r2SCAN+rVV10 predicts that Sc2SeTe2 in R3m (+2.4% biaxial strain in the (0001) plane, other dimensions held) has an electron effective mass m* of 0.69 m_0. MS-B86bl predicts that MnPtGa2 in P4/mmm (remark: not the ground state) has a mean density of states in a window of roughly ±0.2 eV centred on EF of 0.410 states/eV per atom, a mean Fermi speed of 4.339 10⁵ m/s, a spin polarisation near the Fermi level of -27.53 % and a maximum site-projected spin moment of 2.603 Bohr magnetons. r2SCAN+D3(BJ)-ATM predicts that Al5GaN5As in P1 (-1.2% equibiaxial strain in (001)) has a hole conductivity effective mass (directional harmonic mean) of 0.771 m_0, an energy relative to the unstrained structure of 3.369 meV per atom and a ⟨σ∥⟩ (tension positive) of -3.768 GPa. vdW-DF2 predicts that COS in R3m has a ΔEf of -0.8 eV per atom. r2SCAN predicts that W8Zn in I4/mmm has a mean density of states in a window of roughly ±0.2 eV centred on EF of 0.729 states/eV per atom. PBEsol+SOC predicts that UCd in P4/mmm has a magnetic moment per atom of 0.7 μB/atom. N12 predicts that In4BNP4 in R3m (-2.4% [0001] uniaxial strain) has an energy relative to the unstrained structure of 6.176 meV per atom and a tension-positive uniaxial stress of -3.985 GPa. LAK predicts that PbCrF4 in C2/m has an electron effective mass m* of 0.57 m_0. PET-MAD-S 1.6 (machine-learned potential) predicts that BaZnO2 in P3121 (-0.8% equibiaxial strain in (10-10)) has an energy relative to the unstrained structure of 0.848 meV per atom and a ⟨σ∥⟩ (tension positive) of -1.002 GPa. HSE06 gives pyrite-type SiO2 in Pa-3 a cell parameter a of 4.429 Å, a crystallographic density Dx of 4.592 g/cm³, a nearest-neighbor distance averaged over all atoms of 1.810 Å and a shortest Si–X distance (X any atom) of 1.810 Å. As measured, SiO2 (amorphous, fused quartz fiber) has a density of 2.2 g/cm³. WC gives a 2D sheet of W3MoS7Se (remark: doubtful) a VBM depth below vacuum of 5.6 eV. LDA predicts that TiCo2NiAl2 in Amm2 has a mean density of states in a window of roughly ±0.2 eV centred on EF of 0.676 states/eV per atom.